{"compound": "AuB2C2In", "space_group": "#164", "method": "rVV10", "formation enthalpy [eV atom⁻¹]": 0.40}
{"compound": "ordered In0.5Ga0.5Se0.5Te0.5", "system": "freestanding sheet", "method": "r2SCAN+D3(BJ)", "remark": "doubtful", "VBM depth below vacuum [eV]": 6.11}
{"compound": "BiSbSe3", "system": "freestanding sheet, two layers, parallel, Se over a deeper Se", "method": "vdW-DF-C09", "bilayer binding energy [J/m^2]": 0.422}
{"compound": "CoGe2NiPd2Si2", "space_group": "#6", "system": "2 + 2 superlattice", "method": "GGA-PBEsol", "average distance between Ni and its 10 nearest neighbours [Å]": 2.608, "average distance between Co and its 10 nearest neighbours [Å]": 2.578}
{"compound": "C2NiY", "space_group": "#38", "method": "PET-OMat-S (machine-learned potential)", "volume [Å^3/atom]": 12.2}
{"compound": "HfN6Nb2TaZr2", "space_group": "#156", "system": "1 + 1 superlattice", "method": "r²SCAN", "formation enthalpy [eV atom⁻¹]": -1.51}
{"compound": "Sb2SSeTe", "system": "sheet, two layers, parallel, Te over Se", "method": "PBE+D3(BJ)", "remark": "doubtful", "VBM depth below vacuum [eV]": 5.83}
{"compound": "CuAl2S4", "system": "sheet, two layers, parallel, S over S", "method": "PBE+D3(BJ)", "cell length a [Å]": 3.544, "nearest-neighbor distance averaged over all atoms [Å]": 2.259, "out-of-plane distance between the outermost atoms [Å]": 21.62, "spacing d between monolayer centers in the bilayer [Å]": 12.48}
{"compound": "Zn4Se2TeS", "space_group": "Pm", "system": "1 + 1 superlattice", "method": "Stillinger-Weber (force field)", "VRH shear modulus G [GPa]": 33.68, "Young's modulus E in the Hill approximation [GPa]": 88.44, "highest Gamma-point phonon wavenumber of the calculated cell [1/cm]": 421.1}
{"compound": "ordered TiTa0.5Nb0.5Mo2", "space_group": "#10", "system": "1 + 1 superlattice", "method": "GGA-PBE", "formation enthalpy [eV atom⁻¹]": -0.07}
{"compound": "Fe3GeMn3Sn", "space_group": "#156", "system": "2 + 2 superlattice", "method": "GGA-PBEsol", "remark": "doubtful", "magnetic moment [μ_B/atom]": 1.34}
{"compound": "Mn2Cu2Cd2AlIn", "space_group": "P4mm", "system": "2 + 2 superlattice", "method": "DFT-LDA", "remark": "doubtful: differences from other cells or methods may come from unequal k-meshes, smearings or other settings", "spin polarisation near the Fermi level [%]": -21.34, "maximum atom-resolved spin moment [Bohr magnetons]": 2.930}